r²SCAN gives an O atom (bonded to 3 In; 3.34 Å from the defect) at an O vacancy (charge 0; the missing O was bonded to 1 In, 1 Ga and 1 Zn; nearest metals Ga at 1.7 Å, Zn at 1.8 Å, In at 2.4 Å, Zn at 3.2 Å and In at 3.4 Å) in a-InGaZnO$_{4}$ (remark: not checked against measurements; a learned potential made the glass; with the core hole its sign may differ) an initial-state O 1s binding-energy shift (relative to its element's mean in the defect-free film) of -0.13 eV and an initial-state O 1s binding-energy shift (relative to the same atom without the defect) of 0.07 eV. r²SCAN predicts that an O atom (bonded to 1 In and 2 Zn; 3.94 Å from the defect) at interstitial H (charge -1; as a hydroxyl; nearest metals Zn at 2.3 Å, Zn at 2.3 Å, Zn at 2.5 Å, In at 2.7 Å and In at 3.1 Å) in amorphous oxide with a metal composition of In:Ga:Zn = 4:2:3 (remark: not checked against measurements; a learned potential made the glass; it may ionize in a larger cell; metals trap two of the electrons, and in HSE06 such forms are almost never as stable as charge +1; without the cell's charged background, about 0.2 eV higher per unit of positive charge; with the core hole its sign may differ) has an initial-state O 1s binding-energy shift (relative to its element's mean in the defect-free film) of -0.50 eV and an initial-state O 1s binding-energy shift (relative to the same atom without the defect) of 0.09 eV. r²SCAN gives an O atom (bonded to 1 In and 2 Ga; 3.67 Å from the defect) at an O vacancy (charge +2; the missing O was bonded to 1 Ga and 3 Zn; nearest metals Zn at 2.2 Å, Zn at 2.4 Å, Ga at 2.7 Å, Zn at 2.9 Å and In at 3.5 Å) in amorphous oxide with a metal composition of In:Ga:Zn = 1:2:1 (remark: not checked against measurements; a learned potential made the glass; without the cell's charged background, about 0.2 eV higher per unit of positive charge; with the core hole its sign may differ) an initial-state O 1s binding-energy shift (relative to its element's mean in the defect-free film) of -0.94 eV and an initial-state O 1s binding-energy shift (relative to the same atom without the defect) of -0.10 eV. r²SCAN gives an O atom (bonded to 1 In, 1 Ga and 1 Zn; 3.67 Å from the defect) at an O vacancy (charge 0; the missing O was bonded to 1 In, 1 Ga and 1 Zn; nearest metals Ga at 1.4 Å, Zn at 1.6 Å, In at 2.4 Å, Ga at 3.1 Å and In at 3.4 Å) in amorphous oxide with a metal composition of In:Ga:Zn = 1:3:2 (remark: not checked against measurements; a learned potential made the glass; with the core hole its sign may differ) an initial-state O 1s binding-energy shift (relative to its element's mean in the defect-free film) of -0.26 eV and an initial-state O 1s binding-energy shift (relative to the same atom without the defect) of -0.07 eV. r²SCAN predicts that an O atom (bonded to 3 In and 1 Zn; 2.94 Å from the defect) at an O vacancy (charge +2; the missing O was bonded to 3 In and 1 Zn; nearest metals Zn at 2.3 Å, In at 2.3 Å, In at 2.4 Å, In at 2.7 Å and Zn at 3.1 Å) in amorphous oxide with a metal composition of In:Ga:Zn = 10:1:1 (remark: not checked against measurements; a learned potential made the glass; without the cell's charged background, about 0.2 eV higher per unit of positive charge; with the core hole its sign may differ) has an initial-state O 1s binding-energy shift (relative to its element's mean in the defect-free film) of 0.55 eV and an initial-state O 1s binding-energy shift (relative to the same atom without the defect) of 0.26 eV. r²SCAN gives an O atom (bonded to 1 In, 1 Ga and 2 Zn; 3.08 Å from the defect) at interstitial H (charge -1; as H on metal; nearest metals Zn at 1.7 Å, Ga at 1.7 Å, Zn at 2.8 Å, Zn at 2.9 Å and Ga at 3.1 Å) in amorphous oxide with a metal composition of In:Ga:Zn = 5:1:3 (remark: not checked against measurements; a learned potential made the glass; usually not the lowest form at this charge; includes a lasting rearrangement of the glass; without the cell's charged background, about 0.2 eV higher per unit of positive charge; with the core hole its sign may differ) an initial-state O 1s binding-energy shift (relative to its element's mean in the defect-free film) of 0.32 eV and an initial-state O 1s binding-energy shift (relative to the same atom without the defect) of 0.14 eV. r²SCAN predicts that an O atom (bonded to 1 In and 2 Ga; 2.40 Å from the defect) at interstitial H (charge +1; as a hydroxyl; nearest metals Ga at 2.4 Å, In at 2.5 Å, Ga at 2.5 Å, Zn at 2.6 Å and Ga at 2.9 Å) in amorphous oxide with a metal composition of In:Ga:Zn = 2:2:1 (remark: not checked against measurements; a learned potential made the glass; without the cell's charged background, about 0.2 eV higher per unit of positive charge; with the core hole its sign may differ) has an initial-state O 1s binding-energy shift (relative to its element's mean in the defect-free film) of -0.37 eV and an initial-state O 1s binding-energy shift (relative to the same atom without the defect) of 0.16 eV. r²SCAN gives an O atom (bonded to 1 Ga and 3 Zn; 3.48 Å from the defect) at interstitial H (charge +1; as a hydroxyl; nearest metals Ga at 2.4 Å, Zn at 2.4 Å, Ga at 2.6 Å, In at 2.9 Å and Ga at 3.1 Å) in amorphous oxide with a metal composition of In:Ga:Zn = 1:3:6 (remark: not checked against measurements; a learned potential made the glass; without the cell's charged background, about 0.2 eV higher per unit of positive charge; with the core hole its sign may differ) an initial-state O 1s binding-energy shift (relative to its element's mean in the defect-free film) of 0.58 eV and an initial-state O 1s binding-energy shift (relative to the same atom without the defect) of 0.13 eV.